Relaxed structures from a DFT study of one N2 molecule in amorphous TiSi2O6

They can include metastable forms, forms that only their symmetry keeps from distorting, and reference structures, such as a clean host or a free molecule. Many lattices were held, and may come from another functional. Learned potentials proposed many of the starting structures, and made any amorphous part.

A cell of the film with one added N2 (2 N, 72 O, 24 Si and 12 Ti atoms), relaxed in r2SCAN+rVV10:
110
Lattice="11.3747 0.2908 -0.1007 0.285 11.7383 -0.0142 -0.1017 -0.0138 11.7786" pbc="T T T"
O 7.771 3.015 -0.043
N 1.784 1.38 0.135
O 10.332 3.657 0.113
O 2.371 9.416 0.155
Si 0.782 9.785 0.243
O 11.295 8.711 0.284
O 4.54 11.078 0.521
O 8.695 7.924 0.648
O 9.515 1.173 0.741
O 2.354 5.093 0.657
O 10.732 6.197 0.67
Si 3.895 9.605 0.7
Si 9.152 2.771 0.759
Ti 6.256 11.611 0.845
Si 10.286 7.699 1.014
O 5.864 1.507 1.641
O 4.177 3.487 1.616
O 6.457 7.526 1.609
O 0.525 10.652 1.575
Si 2.888 4.389 1.996
Ti 10.426 0.405 2.12
O 4.024 9.24 2.246
O 8.927 3.139 2.316
O 7.051 10.833 2.292
Si 5.298 2.744 2.508
Ti 7.985 7.322 2.452
O 1.722 3.441 2.596
O 10.038 7.854 2.628
O 11.336 1.779 2.743
O 8.268 5.613 2.844
O 6.438 3.796 2.926
O 3.327 5.505 3.09
Si 7.995 4.071 3.241
O 9.602 11.411 3.352
Si 1.117 2.322 3.579
Si 4.254 9.774 3.752
Ti 7.851 11.544 3.787
O 4.622 2.222 3.889
O 4.624 11.356 3.872
O 2.223 1.224 4.029
O 7.995 8.095 4.184
O 5.446 8.866 4.348
Si 3.752 1.012 4.499
O 7.269 1.436 4.538
O 2.845 9.589 4.483
Ti 10.187 8.045 4.601
O 0.479 8.436 4.575
O 8.357 3.762 4.794
O 0.453 3.015 4.884
Ti 3.489 5.677 4.888
Si 6.89 8.914 5.085
O 7.414 10.446 5.135
O 10.441 6.411 5.261
Si 1.899 8.589 5.319
O 2.644 4.234 5.541
O 5.179 5.634 5.535
O 2.625 7.15 5.461
Si 7.721 2.53 5.662
O 3.809 1.015 6.115
O 9.679 8.917 6.128
Si 1.307 3.545 6.156
O 6.498 3.125 6.535
O 6.706 8.322 6.569
O 8.775 1.802 6.682
Si 10.706 6.001 6.849
O 1.715 9.285 6.763
O 0.468 4.585 7.032
Ti 5.742 4.723 7.016
O 1.693 2.3 7.094
O 4.299 9.813 7.212
Si 2.86 1.241 7.421
O 9.351 5.554 7.57
O 11.242 7.377 7.558
Si 10.131 8.578 7.663
Si 2.759 10.013 7.75
O 2.456 11.589 7.844
O 4.223 4.319 7.931
Ti 5.709 8.957 7.944
O 6.776 5.639 8.12
Si 8.772 1.518 8.274
O 10.775 9.873 8.362
O 8.88 8.022 8.535
O 3.717 1.812 8.667
O 10.09 0.699 8.76
O 4.728 7.665 8.817
O 7.454 0.686 8.854
Ti 8.302 6.31 8.92
O 6.522 10.192 8.96
O 8.464 2.872 9.122
Si 4.069 3.311 9.185
O 2.629 9.328 9.218
Si 10.447 10.98 9.479
O 5.515 3.2 9.913
Ti 3.482 7.962 10.028
Si 7.438 11.055 10.012
Ti 7.044 2.326 10.191
O 2.943 3.862 10.192
O 9.019 10.665 10.173
O 9.222 5.569 10.325
O 2.498 6.485 10.264
O 7.008 7.272 10.271
O 0.484 4.772 10.507
O 0.226 10.595 10.712
Si 2.043 5.037 10.835
N 1.315 1.493 10.872
O 6.569 0.602 10.983
Si 10.462 5.107 11.229
O 6.939 10.072 11.424
O 4.603 8.526 11.505
Ti 6.77 8.223 11.659

A cell of the film with one added N2 (2 N, 72 O, 24 Si and 12 Ti atoms), relaxed in r2SCAN+rVV10:
110
Lattice="11.3747 0.2908 -0.1007 0.285 11.7383 -0.0142 -0.1017 -0.0138 11.7786" pbc="T T T"
O 7.716 3.104 0.022
O 10.309 3.759 0.129
O 2.312 9.476 0.204
O 11.24 8.773 0.27
Si 0.731 9.849 0.264
O 4.507 11.086 0.529
O 9.547 1.275 0.624
O 2.613 4.992 0.637
O 10.757 6.268 0.731
O 8.669 7.952 0.674
Si 3.842 9.614 0.704
Si 9.14 2.856 0.752
Ti 6.256 11.469 0.853
Si 10.265 7.763 1.039
O 4.348 3.197 1.581
O 6.437 7.451 1.608
O 0.405 10.696 1.594
Si 3.113 4.212 1.946
Ti 10.338 0.514 2.07
O 6.182 1.254 2.078
O 3.973 9.225 2.245
O 6.877 10.5 2.192
O 8.948 3.145 2.334
O 1.867 3.358 2.523
Ti 7.963 7.324 2.471
Si 5.434 2.607 2.638
O 10.01 7.918 2.648
O 11.339 1.858 2.65
O 8.287 5.619 2.873
O 6.476 3.766 3.012
O 3.604 5.284 3.059
O 9.244 11.637 3.075
Si 8.04 4.077 3.288
Si 1.16 2.307 3.511
Ti 7.526 11.725 3.569
Si 4.238 9.762 3.741
O 4.657 11.344 3.847
O 2.212 1.159 3.976
O 4.608 2.205 3.979
O 7.979 8.105 4.193
O 5.407 8.834 4.345
Si 3.723 0.965 4.504
O 2.83 9.645 4.498
Ti 10.167 8.067 4.61
O 0.478 8.416 4.567
O 7.218 1.474 4.658
O 0.52 3.036 4.809
O 8.417 3.767 4.834
Ti 3.572 5.623 4.842
N 11.44 11.652 4.793
O 7.339 10.539 4.926
Si 6.878 8.998 5.02
O 10.386 6.428 5.265
O 2.674 7.129 5.264
Si 1.918 8.556 5.272
O 2.674 4.247 5.57
O 5.205 5.661 5.604
Si 7.737 2.57 5.723
N 11.287 11.802 5.884
O 3.731 0.913 6.112
Si 1.318 3.548 6.125
O 9.692 8.974 6.128
O 6.754 8.487 6.542
O 6.535 3.195 6.605
O 8.798 1.876 6.754
Si 10.677 6 6.842
O 1.75 9.15 6.767
O 0.439 4.577 6.982
O 1.66 2.278 7.059
Ti 5.735 4.75 7.096
O 4.277 9.863 7.215
Si 2.784 1.174 7.407
O 9.331 5.55 7.58
O 11.21 7.376 7.559
Si 10.124 8.603 7.664
Si 2.73 9.964 7.755
O 2.348 11.532 7.831
Ti 5.728 9.055 7.911
O 4.208 4.27 7.964
O 6.766 5.657 8.207
Si 8.782 1.58 8.338
O 10.779 9.885 8.385
O 8.851 8.054 8.512
O 3.683 1.723 8.63
O 10.089 0.737 8.798
O 4.812 7.705 8.775
O 7.456 0.747 8.904
Ti 8.317 6.34 8.937
O 6.515 10.283 8.946
O 8.473 2.916 9.214
Si 4.034 3.212 9.171
O 2.634 9.266 9.222
Si 10.445 11.01 9.491
O 5.466 3.114 9.93
Ti 3.557 7.915 9.989
Si 7.442 11.107 10.021
O 2.868 3.712 10.157
O 2.658 6.384 10.235
O 9.014 10.683 10.176
Ti 7.038 2.349 10.258
O 9.306 5.69 10.334
O 7.008 7.254 10.328
O 0.551 4.842 10.606
O 0.227 10.661 10.719
Si 2.138 4.973 10.845
O 6.608 0.625 11.065
Si 10.506 5.2 11.273
O 6.908 10.074 11.379
O 4.562 8.539 11.51
Ti 6.753 8.214 11.692

A cell of the film with one added N2 (2 N, 72 O, 24 Si and 12 Ti atoms), relaxed in r2SCAN+rVV10:
110
Lattice="11.3747 0.2908 -0.1007 0.285 11.7383 -0.0142 -0.1017 -0.0138 11.7786" pbc="T T T"
N 1.468 1.359 0.02
O 10.373 3.642 0.068
O 2.43 9.398 0.108
O 11.352 8.696 0.226
Si 0.841 9.771 0.195
O 4.612 11.032 0.51
O 2.423 5.063 0.585
O 10.796 6.181 0.623
O 8.756 7.903 0.597
O 9.551 1.154 0.699
Si 9.195 2.754 0.712
Si 3.955 9.562 0.662
Ti 6.325 11.58 0.803
Si 10.348 7.684 0.963
O 4.237 3.449 1.546
O 0.583 10.628 1.534
O 5.94 1.481 1.596
O 6.519 7.515 1.562
Si 2.949 4.356 1.924
Ti 10.48 0.387 2.067
O 4.065 9.179 2.205
O 7.127 10.804 2.244
O 8.971 3.126 2.268
Si 5.36 2.721 2.45
Ti 8.047 7.31 2.404
O 1.778 3.403 2.511
O 10.101 7.842 2.577
O 11.368 1.764 2.713
O 8.321 5.601 2.799
O 6.485 3.785 2.875
O 3.386 5.468 3.023
Si 8.043 4.06 3.194
O 9.666 11.391 3.306
Si 1.168 2.305 3.517
Si 4.312 9.746 3.698
Ti 7.916 11.527 3.739
O 4.673 2.198 3.825
O 4.678 11.331 3.784
O 2.273 1.2 3.952
O 8.059 8.084 4.136
O 5.509 8.85 4.301
Si 3.803 0.982 4.42
O 2.909 9.581 4.446
O 7.325 1.421 4.488
O 0.544 8.421 4.527
Ti 10.251 8.034 4.552
O 8.404 3.751 4.747
O 0.525 3.023 4.817
Ti 3.559 5.657 4.82
Si 6.953 8.9 5.038
O 7.473 10.434 5.09
O 10.502 6.4 5.216
Si 1.964 8.57 5.271
O 2.693 7.13 5.392
O 2.725 4.214 5.488
O 5.249 5.619 5.466
Si 7.773 2.514 5.614
O 3.859 0.971 6.034
Si 1.38 3.535 6.095
O 9.747 8.909 6.08
O 6.55 3.108 6.486
O 6.77 8.305 6.521
O 8.829 1.79 6.635
O 1.784 9.255 6.721
Si 10.781 5.99 6.802
O 1.751 2.274 7.02
O 0.549 4.578 6.976
Ti 5.809 4.717 6.956
O 4.365 9.794 7.169
Si 2.924 1.218 7.343
O 9.433 5.535 7.532
O 11.315 7.369 7.508
Si 10.201 8.569 7.615
Si 2.824 9.995 7.704
O 2.52 11.572 7.792
O 4.293 4.331 7.88
Ti 5.772 8.933 7.899
O 6.851 5.632 8.052
Si 8.825 1.506 8.228
O 10.84 9.866 8.316
O 8.953 8.008 8.485
O 3.8 1.809 8.562
O 10.147 0.693 8.717
O 7.51 0.668 8.805
O 4.783 7.641 8.765
Ti 8.371 6.296 8.868
O 6.585 10.17 8.912
O 8.509 2.859 9.075
Si 4.127 3.3 9.114
O 2.693 9.314 9.174
Si 10.508 10.972 9.434
O 5.56 3.185 9.866
Ti 3.538 7.938 9.976
Si 7.498 11.039 9.962
Ti 7.089 2.308 10.142
O 2.973 3.834 10.102
O 9.08 10.653 10.126
O 2.545 6.463 10.198
O 7.068 7.26 10.213
O 9.272 5.557 10.284
O 0.529 4.748 10.454
O 0.289 10.592 10.668
Si 2.092 5.011 10.765
O 6.619 0.58 10.933
N 2.308 1.229 11.219
Si 10.512 5.089 11.184
O 7.002 10.051 11.374
O 4.66 8.493 11.456
Ti 6.833 8.204 11.606
O 7.713 2.985 11.686

A cell of the film with one added N2 (2 N, 72 O, 24 Si and 12 Ti atoms), relaxed in r2SCAN+rVV10:
110
Lattice="11.3747 0.2908 -0.1007 0.285 11.7383 -0.0142 -0.1017 -0.0138 11.7786" pbc="T T T"
O 7.688 3.063 -0.062
Ti 6.887 8.223 -0.055
O 10.261 3.689 0.169
O 2.411 9.355 0.203
O 11.299 8.751 0.337
Si 0.838 9.79 0.269
O 4.561 11.049 0.586
O 9.422 1.179 0.658
Si 9.064 2.781 0.746
O 2.519 5.285 0.685
O 10.78 6.22 0.737
O 8.714 7.897 0.695
Si 3.929 9.571 0.761
Ti 6.262 11.639 0.903
Si 10.307 7.719 1.063
O 0.593 10.718 1.56
O 5.828 1.543 1.677
O 4.16 3.52 1.72
O 6.476 7.521 1.673
Ti 10.42 0.45 2.006
Si 2.901 4.488 2.025
O 8.817 3.067 2.316
O 4.023 9.191 2.302
O 7.068 10.9 2.356
O 11.266 1.906 2.52
O 1.625 3.591 2.454
Ti 8.01 7.291 2.496
Si 5.275 2.752 2.598
O 10.045 7.883 2.674
O 8.287 5.571 2.834
O 6.405 3.799 3.061
O 3.298 5.51 3.218
Si 7.986 4.048 3.284
O 9.688 11.452 3.303
Si 1.03 2.431 3.394
O 2.147 1.314 3.745
Si 4.242 9.741 3.803
Ti 7.954 11.581 3.806
O 4.47 11.346 3.885
O 4.604 2.179 3.964
O 8.003 8.04 4.237
Si 3.579 1.022 4.427
O 5.509 8.941 4.379
O 7.383 1.474 4.549
Ti 10.177 8.06 4.641
O 0.497 8.377 4.648
O 2.889 9.421 4.579
O 0.349 3.078 4.714
O 8.438 3.779 4.823
Ti 3.431 5.546 5.024
Si 6.945 8.935 5.117
O 7.564 10.432 5.118
O 10.352 6.412 5.271
Si 1.905 8.468 5.419
O 2.581 4.049 5.605
O 5.143 5.602 5.603
O 2.549 6.996 5.609
Si 7.802 2.553 5.704
O 3.373 1.02 6.02
Si 1.13 3.477 6.077
O 9.678 8.938 6.17
O 6.579 3.175 6.56
O 6.715 8.383 6.611
N 5.88 0.459 6.68
O 8.824 1.796 6.743
Si 10.632 5.997 6.85
O 1.741 9.185 6.852
O 1.241 2.155 6.995
O 0.375 4.565 6.966
Ti 5.766 4.732 7.084
O 4.299 9.853 7.328
Si 2.501 1.23 7.371
O 9.291 5.554 7.593
O 11.21 7.351 7.57
N 5.438 0.462 7.699
Si 10.13 8.579 7.699
Si 2.738 9.989 7.824
O 2.296 11.533 7.894
O 4.215 4.362 7.96
Ti 5.732 8.975 8.014
O 6.76 5.665 8.204
Si 8.863 1.516 8.34
O 10.8 9.86 8.399
O 3.325 1.942 8.556
O 8.877 8.035 8.577
O 10.184 0.699 8.813
O 4.754 7.684 8.872
O 7.603 0.638 8.976
Ti 8.306 6.33 8.985
Si 3.972 3.295 9.147
O 6.639 10.122 9.063
O 8.486 2.868 9.16
O 2.641 9.33 9.304
Si 10.521 10.972 9.526
O 5.439 2.945 9.757
Ti 3.499 7.961 10.085
Si 7.535 11.006 10.125
Ti 7.037 2.277 10.183
O 2.471 6.502 10.205
O 3.008 3.897 10.286
O 7.028 7.24 10.348
O 9.123 10.637 10.281
O 9.303 5.625 10.353
O 0.542 4.727 10.643
O 0.335 10.594 10.719
Si 2.096 5.08 10.889
O 6.602 0.57 11.037
Si 10.491 5.122 11.304
O 7.008 10.057 11.528
O 4.644 8.504 11.561

A cell of the film with one added N2 (2 N, 72 O, 24 Si and 12 Ti atoms), relaxed in r2SCAN+rVV10:
110
Lattice="11.8276 0.0643 -0.23 0.0642 11.7037 0.0183 -0.2289 0.0183 12.0015" pbc="T T T"
Ti 2.149 4.86 0.029
Ti 5.253 7.694 0.124
O 10.548 4.488 0.199
Si 2.886 9.607 0.189
O 2.575 11.185 0.326
O 6.998 8.213 0.42
O 6.548 0.347 0.456
Ti 5.299 4.126 0.615
O 9.121 0.453 0.941
O 3.92 6.8 1.157
O 6.304 5.531 1.322
O 2.422 1.874 1.426
N 11.082 8.873 1.427
N 9.994 8.66 1.509
Si 7.654 0.143 1.643
Si 2.046 0.315 1.618
O 2.628 8.956 1.684
O 0.435 0.178 1.798
O 2.156 4.459 1.805
Ti 10.7 1.101 1.867
O 4.544 3.317 2.029
Ti 10.292 4.499 1.996
Ti 7.059 8.664 2.13
Si 2.944 3.129 2.311
Si 3.701 7.914 2.324
O 5.231 8.573 2.346
O 7.678 10.366 2.293
O 10.809 2.826 2.362
O 8.546 4.712 2.425
Si 7.233 5.627 2.683
O 7.361 1.202 2.838
O 11.326 5.664 2.935
O 2.919 11.469 2.918
O 7.685 7.169 2.954
O 10.092 0.433 3.454
O 3.35 7.473 3.831
O 2.718 2.866 3.874
O 5.22 0.185 3.964
O 6.372 5.137 3.967
Si 6.505 1.146 4.212
Si 3.779 11.363 4.273
O 0.627 1.365 4.521
O 10.704 8.102 4.515
O 6.136 2.644 4.648
Ti 11.067 6.309 4.605
O 3.727 9.862 4.837
O 0.355 10.354 4.844
Ti 11.181 0.287 4.872
Si 2.073 1.905 4.992
Si 6.225 4.141 5.231
O 9.632 5.393 5.178
Si 3.784 8.286 5.183
O 3.055 0.663 5.339
Si 11.25 9.338 5.398
O 7.352 0.531 5.455
O 5.306 7.938 5.636
O 10.102 10.39 5.924
O 4.85 4.368 6.072
O 0.527 6.06 6.11
O 1.856 2.739 6.322
O 7.466 4.386 6.265
O 2.823 7.843 6.397
O 6.22 10.183 6.549
Si 9.007 4.813 6.561
O 10.852 1.007 6.659
Si 6.142 8.617 6.848
O 7.604 7.921 6.94
O 0.219 8.653 6.894
Si 6.9 11.602 6.877
O 9.857 3.53 7.043
Ti 1.31 7.293 7.214
O 5.702 0.819 7.544
Ti 9.999 11.355 7.588
Si 4.509 4.427 7.662
O 9.18 5.989 7.685
O 8.197 11.396 7.817
Si 2.196 2.78 7.886
O 2.934 4.228 8.037
O 4.864 5.891 8.145
Ti 10.809 2.539 8.226
Si 8.298 7.218 8.245
O 3.275 1.644 8.348
O 5.43 8.386 8.305
O 5.332 3.254 8.442
Si 4.882 1.693 8.62
O 0.783 2.626 8.631
O 10.882 10.131 8.566
O 1.282 7.224 9.045
O 10.153 0.961 9.125
Si 5.578 6.961 9.081
O 9.044 8.355 9.094
O 7.15 6.604 9.209
O 10.404 3.523 9.706
Si 10.179 9.288 9.767
O 5.213 1.163 10.116
O 7.816 1.297 10.536
O 4.923 6.901 10.538
O 11.192 8.246 10.46
Si 0.907 7.698 10.556
Ti 9.439 0.612 10.831
O 9.62 10.47 10.764
O 1.761 8.99 11.021
Si 6.347 1.441 11.234
Si 10.999 3.408 11.206
O 0.774 3.618 11.414
O 3.637 4.449 11.553
O 1.188 6.464 11.562
O 10.614 1.869 11.727
O 6.159 2.938 11.829
O 4.202 9.287 11.799

A cell of the film with one added N2 (2 N, 72 O, 24 Si and 12 Ti atoms), relaxed in r2SCAN+rVV10:
110
Lattice="11.8276 0.0643 -0.23 0.0642 11.7037 0.0183 -0.2289 0.0183 12.0015" pbc="T T T"
O 6.263 2.617 -0.087
Ti 2.206 4.909 0.023
Si 2.81 9.762 0.123
O 10.598 4.506 0.234
O 2.473 11.328 0.314
O 6.613 0.052 0.405
O 6.83 8.164 0.401
Ti 5.292 3.933 0.681
O 9.159 0.403 0.933
O 4.039 6.996 1.114
O 6.286 5.267 1.431
O 2.19 1.952 1.558
O 2.555 9.051 1.588
Si 7.78 11.676 1.628
Si 1.964 0.359 1.676
O 2.191 4.57 1.81
O 0.373 0.107 1.89
Ti 10.682 1.113 1.894
Ti 10.318 4.513 2.035
O 4.447 3.184 2.075
Ti 6.915 8.638 2.129
Si 3.689 8.103 2.266
O 7.85 10.189 2.252
O 10.841 2.842 2.375
Si 2.845 3.192 2.373
O 8.589 4.722 2.526
O 5.134 8.887 2.452
Si 7.207 5.544 2.749
O 7.34 1.035 2.772
O 7.539 7.134 2.905
O 2.94 11.503 2.901
O 11.323 5.654 3.024
O 10.051 0.521 3.5
O 3.267 7.575 3.728
O 2.621 3.037 3.949
O 5.235 0.11 4.007
O 6.408 5.112 4.09
Si 6.535 1.063 4.174
Si 3.759 11.39 4.287
O 6.203 2.585 4.543
O 10.722 8.161 4.514
O 0.617 1.441 4.572
Ti 11.017 6.359 4.66
O 0.352 10.437 4.788
Ti 11.171 0.35 4.89
O 3.614 9.912 4.908
Si 2.057 1.996 5.039
Si 3.751 8.31 5.104
O 3.073 0.764 5.301
Si 6.277 4.018 5.269
O 9.56 5.525 5.301
O 7.421 0.513 5.42
O 5.314 7.975 5.421
Si 11.294 9.404 5.366
O 10.153 10.439 5.944
O 4.908 4.149 6.139
O 0.475 6.099 6.16
O 7.522 4.205 6.308
O 2.879 7.744 6.335
O 1.87 2.771 6.409
O 6.31 10.149 6.441
Si 8.994 4.81 6.648
O 10.878 1.055 6.694
Si 6.123 8.588 6.682
O 0.329 8.746 6.833
Si 6.963 11.562 6.829
O 7.556 7.857 6.88
O 9.986 3.615 7.088
Ti 1.339 7.334 7.185
O 5.72 0.735 7.482
Ti 10.051 11.39 7.615
Si 4.631 4.292 7.736
O 9.005 5.937 7.832
O 8.238 11.387 7.803
Si 2.262 2.746 7.961
O 5.258 8.353 8.048
O 5.146 5.737 8.127
O 3.057 4.165 8.15
Ti 10.884 2.567 8.264
Si 8.246 7.296 8.254
O 3.313 1.555 8.352
O 5.402 3.103 8.542
Si 4.92 1.545 8.621
O 10.992 10.191 8.582
O 0.861 2.592 8.726
O 9.139 8.434 8.935
Si 5.498 7.041 8.97
O 1.318 7.281 9.012
O 10.169 1.001 9.149
O 7.074 6.988 9.332
O 10.504 3.548 9.745
Si 10.242 9.309 9.728
N 7.824 4.115 9.759
O 5.245 0.907 10.077
O 4.628 7.071 10.312
O 11.2 8.224 10.434
Si 0.939 7.75 10.522
O 7.822 1.211 10.557
N 7.653 4.606 10.742
O 9.655 10.464 10.739
Ti 9.473 0.6 10.849
O 1.717 9.108 10.95
Si 6.334 1.203 11.235
Si 11.06 3.418 11.257
O 0.833 3.648 11.46
O 1.305 6.539 11.529
O 3.698 4.471 11.603
O 4.14 9.508 11.736
O 10.643 1.88 11.761
Ti 4.892 7.879 11.887

A cell of the film with one added N2 (2 N, 72 O, 24 Si and 12 Ti atoms), relaxed in r2SCAN+rVV10:
110
Lattice="11.8276 0.0643 -0.23 0.0642 11.7037 0.0183 -0.2289 0.0183 12.0015" pbc="T T T"
Ti 2.158 4.845 -0.028
Si 2.753 9.688 0.107
O 10.564 4.458 0.181
O 2.439 11.258 0.286
O 6.571 0.148 0.358
O 6.786 8.164 0.398
Ti 5.285 3.952 0.609
O 9.123 0.38 0.89
O 4.01 6.943 1.132
O 6.287 5.297 1.341
N 10.133 7.543 1.258
N 10.488 8.592 1.36
O 2.229 1.89 1.493
Si 1.948 0.309 1.64
O 2.489 8.977 1.572
Si 7.729 11.708 1.582
O 2.168 4.499 1.755
O 0.353 0.097 1.852
Ti 10.645 1.075 1.859
O 4.463 3.171 2.003
Ti 10.292 4.504 1.984
Ti 6.845 8.657 2.121
O 7.757 10.222 2.208
O 10.737 2.81 2.329
Si 2.861 3.137 2.313
Si 3.639 8.06 2.268
O 5.063 8.884 2.439
O 8.575 4.772 2.482
O 7.317 1.064 2.739
Si 7.175 5.561 2.69
O 7.465 7.153 2.902
O 2.908 11.439 2.873
O 11.364 5.543 3.026
O 10.031 0.451 3.46
O 3.244 7.536 3.74
O 5.212 0.08 3.949
O 2.631 2.965 3.889
O 6.357 5.073 4
Si 6.501 1.046 4.136
Si 3.744 11.342 4.25
O 0.604 1.371 4.492
O 6.143 2.555 4.529
O 10.732 8.064 4.47
Ti 11.038 6.262 4.648
O 0.34 10.355 4.745
Ti 11.166 0.275 4.836
O 3.621 9.873 4.894
Si 2.036 1.936 4.976
Si 3.742 8.273 5.113
Si 6.219 4.011 5.205
O 3.055 0.713 5.265
O 9.568 5.438 5.273
Si 11.278 9.321 5.321
O 7.385 0.478 5.375
O 5.296 7.924 5.454
O 10.127 10.354 5.883
O 4.838 4.171 6.051
O 0.491 6.021 6.154
O 1.814 2.71 6.341
O 7.458 4.212 6.25
O 2.864 7.728 6.347
O 6.317 10.095 6.421
O 10.875 0.963 6.641
Si 8.959 4.734 6.603
Si 6.128 8.539 6.703
O 0.299 8.673 6.803
Si 6.938 11.53 6.787
O 7.542 7.77 6.895
O 9.89 3.486 7.034
Ti 1.325 7.278 7.177
O 5.698 0.709 7.441
Si 4.545 4.296 7.644
Ti 10.025 11.302 7.555
O 9.011 5.838 7.807
O 8.22 11.364 7.755
Si 2.207 2.701 7.894
O 4.967 5.77 8.037
O 2.978 4.131 8.07
O 5.308 8.342 8.105
Ti 10.833 2.485 8.218
O 3.287 1.539 8.293
Si 8.203 7.158 8.265
O 5.362 3.124 8.434
O 10.89 10.055 8.527
Si 4.897 1.56 8.553
O 0.81 2.544 8.666
Si 5.457 6.967 8.96
O 1.288 7.217 9.002
O 9.017 8.316 9.016
O 10.184 0.896 9.103
O 7.023 6.732 9.294
O 10.407 3.465 9.692
Si 10.161 9.218 9.716
O 5.238 0.977 10.027
O 4.616 6.994 10.32
O 11.145 8.141 10.404
O 7.834 1.203 10.486
Si 0.888 7.688 10.504
O 9.619 10.402 10.719
Ti 9.463 0.546 10.804
O 1.647 9.055 10.933
Si 6.349 1.276 11.163
Si 11.003 3.366 11.195
O 0.778 3.603 11.381
O 3.661 4.443 11.547
O 1.261 6.489 11.524
O 10.624 1.825 11.715
O 4.079 9.425 11.716
O 6.106 2.746 11.792
Ti 4.858 7.813 11.892

A cell of the film with one added N2 (2 N, 72 O, 24 Si and 12 Ti atoms), relaxed in r2SCAN+rVV10:
110
Lattice="11.8276 0.0643 -0.23 0.0642 11.7037 0.0183 -0.2289 0.0183 12.0015" pbc="T T T"
O 10.862 1.839 -0.185
O 6.356 2.792 -0.078
Ti 5.091 7.806 -0.001
Ti 2.146 4.882 0.065
Si 2.768 9.716 0.202
O 10.525 4.478 0.281
O 2.464 11.291 0.374
O 6.577 0.206 0.466
O 6.8 8.184 0.475
Ti 5.272 4.004 0.711
O 9.134 0.426 0.997
O 3.995 6.967 1.235
O 6.265 5.358 1.438
O 2.224 1.931 1.57
Si 7.675 0.045 1.666
Si 1.962 0.346 1.723
O 2.517 9.027 1.679
O 2.151 4.538 1.849
O 0.369 0.114 1.94
Ti 10.664 1.094 1.968
O 4.451 3.217 2.105
Ti 10.267 4.497 2.082
Ti 6.882 8.677 2.195
O 7.769 10.254 2.288
O 10.778 2.826 2.447
Si 2.846 3.176 2.402
Si 3.655 8.092 2.372
O 5.098 8.887 2.524
O 8.54 4.749 2.563
Si 7.172 5.59 2.781
O 7.342 1.095 2.853
O 7.516 7.174 2.975
O 2.923 11.502 2.965
O 11.298 5.632 3.051
O 10.05 0.464 3.563
O 3.261 7.582 3.848
O 5.23 0.118 4.04
O 2.604 3.002 3.975
O 6.347 5.129 4.098
Si 6.512 1.091 4.241
Si 3.757 11.398 4.341
O 0.616 1.373 4.609
O 6.151 2.605 4.617
O 10.666 8.113 4.553
Ti 11.005 6.317 4.697
O 0.326 10.363 4.892
Ti 11.165 0.297 4.959
O 3.608 9.931 4.982
Si 2.039 1.972 5.075
Si 3.72 8.336 5.225
Si 6.213 4.059 5.299
O 9.556 5.459 5.325
O 3.088 0.774 5.362
Si 11.222 9.342 5.437
O 7.379 0.53 5.495
O 5.266 8.004 5.613
O 10.091 10.398 5.997
O 4.829 4.209 6.144
O 0.473 6.043 6.188
O 7.448 4.269 6.347
O 1.81 2.754 6.433
O 2.799 7.808 6.437
O 6.231 10.206 6.588
O 10.831 1.015 6.743
Si 8.953 4.793 6.679
O 0.194 8.639 6.923
Si 6.094 8.64 6.854
Si 6.914 11.622 6.92
O 7.528 7.897 7.015
O 9.881 3.553 7.134
Ti 1.279 7.283 7.261
O 5.713 0.861 7.559
Si 4.517 4.39 7.728
Ti 9.998 11.346 7.669
O 9.016 5.932 7.849
N 1.808 10.956 7.845
O 8.195 11.42 7.881
Si 2.191 2.789 7.987
O 2.943 4.233 8.136
O 4.909 5.885 8.074
Ti 10.815 2.531 8.308
O 5.305 8.422 8.269
N 2.64 10.396 8.324
O 3.293 1.661 8.419
Si 8.19 7.222 8.355
O 5.34 3.261 8.573
O 10.854 10.087 8.638
Si 4.901 1.689 8.681
O 0.791 2.621 8.752
Si 5.445 7.012 9.062
O 1.252 7.254 9.093
O 10.185 0.935 9.208
O 8.986 8.352 9.165
O 7.01 6.728 9.354
O 10.381 3.498 9.791
Si 10.141 9.256 9.842
O 5.24 1.079 10.143
O 4.632 6.982 10.438
O 11.135 8.187 10.527
O 7.839 1.265 10.596
Si 0.874 7.726 10.602
O 9.613 10.449 10.84
Ti 9.464 0.591 10.91
O 1.645 9.086 11.039
Si 6.359 1.345 11.28
Si 10.985 3.401 11.29
O 0.754 3.652 11.473
O 3.646 4.464 11.639
O 1.259 6.523 11.611
O 4.088 9.436 11.8
